## Cs2PO3F in Pnma
r²SCAN shifted to the HSE06 gap results
refractive index extrapolated to infinite wavelength: 1.56
clamped-ion dielectric permittivity ε(∞): 2.44
real refractive index (589 nm): 1.58
birefringence in the long-wavelength limit: 0.021
birefringence value (Δn) at λ = 589 nm: 0.022
constringence: 72

## C24H34O14 in P-1
r²SCAN+rVV10 shifted to the HSE06 gap results
refractive index extrapolated to infinite wavelength: 1.63
clamped-ion dielectric permittivity ε(∞): 2.65
real refractive index (589 nm): 1.65
birefringence in the long-wavelength limit: 0.179
birefringence value (Δn) at λ = 589 nm: 0.199
constringence: 36

## CsLiBeH4 in P21/m
r²SCAN shifted to the HSE06 gap results
refractive index extrapolated to infinite wavelength: 1.64
clamped-ion dielectric permittivity ε(∞): 2.69
real refractive index (589 nm): 1.67
birefringence in the long-wavelength limit: 0.020
birefringence value (Δn) at λ = 589 nm: 0.023
constringence: 31

## Na3MoO4F in Pnma
r²SCAN shifted to the HSE06 gap results
refractive index extrapolated to infinite wavelength: 1.68
clamped-ion dielectric permittivity ε(∞): 2.84
real refractive index (589 nm): 1.71
birefringence in the long-wavelength limit: 0.003
birefringence value (Δn) at λ = 589 nm: 0.004
constringence: 34

## Y3Ag4AlS8 in C2/m
r²SCAN+rVV10 shifted to the HSE06 gap results
refractive index extrapolated to infinite wavelength: 2.62
clamped-ion dielectric permittivity ε(∞): 6.85
real refractive index (589 nm): 2.85
birefringence in the long-wavelength limit: 0.099
birefringence value (Δn) at λ = 589 nm: 0.119
threshold energy for direct absorption of 1 per micrometer: 2.36 eV

## CsTlAg2I4 in I222
r²SCAN shifted to the HSE06 gap + SOC results
refractive index extrapolated to infinite wavelength: 2.14
clamped-ion dielectric permittivity ε(∞): 4.57
real refractive index (589 nm): 2.27
birefringence in the long-wavelength limit: 0.148
birefringence value (Δn) at λ = 589 nm: 0.168
constringence: 11

## Sr2Cr2F10·H2O in Cmce
r²SCAN+U shifted to the HSE06 gap results
refractive index extrapolated to infinite wavelength: 1.51
clamped-ion dielectric permittivity ε(∞): 2.29
real refractive index (589 nm): 1.52
birefringence in the long-wavelength limit: 0.017
birefringence value (Δn) at λ = 589 nm: 0.018
constringence: 77

## KSrVO4 in P212121
r²SCAN shifted to the HSE06 gap results
refractive index extrapolated to infinite wavelength: 1.84
clamped-ion dielectric permittivity ε(∞): 3.40
real refractive index (589 nm): 1.88
birefringence in the long-wavelength limit: 0.004
birefringence value (Δn) at λ = 589 nm: 0.006
constringence: 33

## MgIn2TiO6 in R3
r²SCAN shifted to the HSE06 gap results
refractive index extrapolated to infinite wavelength: 2.06
clamped-ion dielectric permittivity ε(∞): 4.25
real refractive index (589 nm): 2.12
birefringence in the long-wavelength limit: 0.071
birefringence value (Δn) at λ = 589 nm: 0.078
constringence: 25

## Tl2HgSiS4 in I-42m
r²SCAN+rVV10 shifted to the HSE06 gap results
refractive index extrapolated to infinite wavelength: 2.73
clamped-ion dielectric permittivity ε(∞): 7.46
real refractive index (589 nm): 3.08
birefringence in the long-wavelength limit: 0.214
birefringence value (Δn) at λ = 589 nm: 0.213
threshold energy for direct absorption of 1 per micrometer: 2.44 eV

## SiP in R3m
r²SCAN+rVV10 shifted to the HSE06 gap results
refractive index extrapolated to infinite wavelength: 3.00
clamped-ion dielectric permittivity ε(∞): 8.99
real refractive index (589 nm): 3.28
birefringence in the long-wavelength limit: 0.231
birefringence value (Δn) at λ = 589 nm: 0.248
threshold energy for direct absorption of 1 per micrometer: 2.69 eV

## Cs4Re6S13 in C2/c
r²SCAN+rVV10 shifted to the HSE06 gap results
refractive index extrapolated to infinite wavelength: 2.67
clamped-ion dielectric permittivity ε(∞): 7.12
real refractive index (589 nm): 2.96
birefringence in the long-wavelength limit: 0.081
birefringence value (Δn) at λ = 589 nm: 0.151
threshold energy for direct absorption of 1 per micrometer: 2.35 eV

## C14H10Cl2Cu2N4 in P21/c
r²SCAN+rVV10 shifted to the HSE06 gap results
refractive index extrapolated to infinite wavelength: 2.24
clamped-ion dielectric permittivity ε(∞): 5.03
real refractive index (589 nm): 2.22
birefringence in the long-wavelength limit: 0.741
birefringence value (Δn) at λ = 589 nm: 0.436
threshold energy for direct absorption of 1 per micrometer: 1.75 eV

## Sr5Ge2P6 in Pbam
r²SCAN+rVV10 shifted to the HSE06 gap results
refractive index extrapolated to infinite wavelength: 3.05
clamped-ion dielectric permittivity ε(∞): 9.28
real refractive index (589 nm): 3.26
birefringence in the long-wavelength limit: 0.052
birefringence value (Δn) at λ = 589 nm: 0.054
threshold energy for direct absorption of 1 per micrometer: 1.05 eV

## Li2SrZnF6 in R3
r²SCAN shifted to the HSE06 gap results
refractive index extrapolated to infinite wavelength: 1.46
clamped-ion dielectric permittivity ε(∞): 2.14
real refractive index (589 nm): 1.47
birefringence in the long-wavelength limit: 0.014
birefringence value (Δn) at λ = 589 nm: 0.014
constringence: 100

## CsTlCl2 in R-3m
r²SCAN+rVV10 shifted to the HSE06 gap results
refractive index extrapolated to infinite wavelength: 1.79
clamped-ion dielectric permittivity ε(∞): 3.22
real refractive index (589 nm): 1.84
birefringence in the long-wavelength limit: 0.014
birefringence value (Δn) at λ = 589 nm: 0.016
constringence: 27

## Rb3Y2SbTe6 in C2/m
r²SCAN+rVV10 shifted to the HSE06 gap results
refractive index extrapolated to infinite wavelength: 2.74
clamped-ion dielectric permittivity ε(∞): 7.52
real refractive index (589 nm): 3.25
birefringence in the long-wavelength limit: 0.260
birefringence value (Δn) at λ = 589 nm: 0.551
threshold energy for direct absorption of 1 per micrometer: 2.58 eV

## NOTT-400 (C16H8O10Sc2)
r²SCAN+rVV10 shifted to the HSE06 gap results
refractive index extrapolated to infinite wavelength: 1.48
clamped-ion dielectric permittivity ε(∞): 2.20
real refractive index (589 nm): 1.52
birefringence in the long-wavelength limit: 0.144
birefringence value (Δn) at λ = 589 nm: 0.164
constringence: 17

## Hg(PF6)I in P1
r²SCAN+rVV10 shifted to the HSE06 gap results
refractive index extrapolated to infinite wavelength: 1.84
clamped-ion dielectric permittivity ε(∞): 3.38
real refractive index (589 nm): 1.94
birefringence in the long-wavelength limit: 0.624
birefringence value (Δn) at λ = 589 nm: 0.828
threshold energy for direct absorption of 1 per micrometer: 3.42 eV

## antiperovskite Na3OCl
r²SCAN shifted to the HSE06 gap results
refractive index extrapolated to infinite wavelength: 1.61
clamped-ion dielectric permittivity ε(∞): 2.58
real refractive index (589 nm): 1.64
constringence: 22
threshold energy for direct absorption of 1 per micrometer: 3.59 eV
calculated E_onset − Eg: 0.01 eV

## CsAgOsCl6 in C2
r²SCAN+rVV10 shifted to the HSE06 gap results
refractive index extrapolated to infinite wavelength: 1.89
clamped-ion dielectric permittivity ε(∞): 3.59
real refractive index (589 nm): 2.14
birefringence in the long-wavelength limit: 0.132
birefringence value (Δn) at λ = 589 nm: 0.610
threshold energy for direct absorption of 1 per micrometer: 1.59 eV

## Ba2BiV3O11 in P21/c
r²SCAN shifted to the HSE06 gap results
refractive index extrapolated to infinite wavelength: 2.04
clamped-ion dielectric permittivity ε(∞): 4.18
real refractive index (589 nm): 2.10
birefringence in the long-wavelength limit: 0.072
birefringence value (Δn) at λ = 589 nm: 0.084
constringence: 24

## GdCl2 in R3m
r²SCAN+rVV10 shifted to the HSE06 gap results
refractive index extrapolated to infinite wavelength: 2.29
clamped-ion dielectric permittivity ε(∞): 5.24
real refractive index (589 nm): 2.76
birefringence in the long-wavelength limit: 0.489
birefringence value (Δn) at λ = 589 nm: 1.037
threshold energy for direct absorption of 1 per micrometer: 1.75 eV

## K2AtBr in R-3m
r²SCAN+rVV10 shifted to the HSE06 gap results
refractive index extrapolated to infinite wavelength: 1.73
clamped-ion dielectric permittivity ε(∞): 3.01
real refractive index (589 nm): 1.78
birefringence in the long-wavelength limit: 0.002
birefringence value (Δn) at λ = 589 nm: 0.001
constringence: 25

## Ba6Bi2Te3O18 in Immm
r²SCAN shifted to the HSE06 gap + SOC results
refractive index extrapolated to infinite wavelength: 2.09
clamped-ion dielectric permittivity ε(∞): 4.38
real refractive index (589 nm): 2.18
birefringence in the long-wavelength limit: 0.008
birefringence value (Δn) at λ = 589 nm: 0.014
constringence: 17

## Pb2ScInBr8 in P2/m
r²SCAN shifted to the HSE06 gap + SOC results
refractive index extrapolated to infinite wavelength: 2.20
clamped-ion dielectric permittivity ε(∞): 4.84
real refractive index (589 nm): 2.42
birefringence in the long-wavelength limit: 0.099
birefringence value (Δn) at λ = 589 nm: 0.186
threshold energy for direct absorption of 1 per micrometer: 2.31 eV

## TlIn2GaCl4 in P2/m
r²SCAN+rVV10 shifted to the HSE06 gap results
refractive index extrapolated to infinite wavelength: 2.26
clamped-ion dielectric permittivity ε(∞): 5.11
real refractive index (589 nm): 2.53
birefringence in the long-wavelength limit: 0.002
birefringence value (Δn) at λ = 589 nm: 0.046
threshold energy for direct absorption of 1 per micrometer: 2.15 eV

## BaNdAuSe2S in Cmcm
r²SCAN+rVV10 shifted to the HSE06 gap results
refractive index extrapolated to infinite wavelength: 2.68
clamped-ion dielectric permittivity ε(∞): 7.19
real refractive index (589 nm): 2.96
birefringence in the long-wavelength limit: 0.055
birefringence value (Δn) at λ = 589 nm: 0.090
threshold energy for direct absorption of 1 per micrometer: 2.38 eV

## CsRb2PtO4 in Immm
r²SCAN shifted to the HSE06 gap results
refractive index extrapolated to infinite wavelength: 2.06
clamped-ion dielectric permittivity ε(∞): 4.22
real refractive index (589 nm): 2.35
birefringence in the long-wavelength limit: 0.547
birefringence value (Δn) at λ = 589 nm: 0.832
threshold energy for direct absorption of 1 per micrometer: 2.24 eV

## KFeMo2O8 in P-3m1
r²SCAN+U shifted to the HSE06 gap results
refractive index extrapolated to infinite wavelength: 1.93
clamped-ion dielectric permittivity ε(∞): 3.72
real refractive index (589 nm): 1.99
birefringence in the long-wavelength limit: 0.020
birefringence value (Δn) at λ = 589 nm: 0.016
constringence: 20

## K3H2At3 in P-1
r²SCAN+rVV10 shifted to the HSE06 gap results
refractive index extrapolated to infinite wavelength: 1.76
clamped-ion dielectric permittivity ε(∞): 3.10
real refractive index (589 nm): 1.81
birefringence in the long-wavelength limit: 0.033
birefringence value (Δn) at λ = 589 nm: 0.036
constringence: 20

## Ge2TeSe in R3m
r²SCAN+rVV10 shifted to the HSE06 gap results
refractive index extrapolated to infinite wavelength: 3.99
clamped-ion dielectric permittivity ε(∞): 15.9
real refractive index (589 nm): 4.59
birefringence in the long-wavelength limit: 0.125
birefringence value (Δn) at λ = 589 nm: 0.877
threshold energy for direct absorption of 1 per micrometer: 1.43 eV